{"formula": "polar orthorhombic (Pca21) Hf0.5Zr0.5O2 with Y on 6.25% of the cation sites and Cl on 3.12% of the anion sites", "case": "stress-free, one quasi-random Hf15Zr15Y2O62Cl2 cell, single domain, axis 1 the long one and 3 along the polarization as counted from fluorite", "xc": "HSE06 hybrid DFT", "remark": "not checked against measurements", "elastic tensor component C11 [GPa]": 328, "elastic tensor component C22 [GPa]": 370, "elastic tensor component C33 [GPa]": 367, "elastic tensor component C23 [GPa]": 116, "elastic tensor component C13 [GPa]": 85, "elastic tensor component C12 [GPa]": 121}
{"formula": "polar orthorhombic (Pca21) ZrO2 with Sc on 12.5% of the cation sites and compensating vacancies on 3.12% of the O sites", "case": "(001) film at -2% biaxial strain, one quasi-random Zr28Sc4O62 cell, single domain, axis 1 the long one and 3 along the polarization as counted from fluorite", "xc": "DFT (PBEsol)", "remark": "not checked against measurements; the polar phase is strongly distorted", "elastic tensor component C11 [GPa]": 330, "elastic tensor component C22 [GPa]": 408, "elastic tensor component C33 [GPa]": 413, "elastic tensor component C23 [GPa]": 160, "elastic tensor component C13 [GPa]": 97, "elastic tensor component C12 [GPa]": 191}
{"formula": "polar orthorhombic (Pca21) Hf0.5Zr0.5O2 with Al on 3.12% of the cation sites and P on 3.12% of the cation sites", "case": "zero external stress, one Hf15Zr15AlPO64 SQS supercell, one domain, index 1 for the long axis and 3 for the polar axis, pointing along P relative to fluorite", "xc": "r²SCAN+rVV10", "remark": "not checked against measurements", "elastic tensor component C11 [GPa]": 322, "elastic tensor component C22 [GPa]": 377, "elastic tensor component C33 [GPa]": 386, "elastic tensor component C23 [GPa]": 130, "elastic tensor component C13 [GPa]": 106, "elastic tensor component C12 [GPa]": 125}
{"formula": "polar orthorhombic (Pca21) Hf0.75Zr0.25O2 with Ti on 6.25% of the cation sites", "case": "zero external stress, one Hf23Zr7Ti2O64 SQS supercell, one domain, index 1 for the long axis and 3 for the polar axis, pointing along P relative to fluorite", "xc": "DFT-LDA", "remark": "not checked against measurements", "elastic tensor component C11 [GPa]": 409, "elastic tensor component C22 [GPa]": 409, "elastic tensor component C33 [GPa]": 392, "elastic tensor component C23 [GPa]": 135, "elastic tensor component C13 [GPa]": 125, "elastic tensor component C12 [GPa]": 162}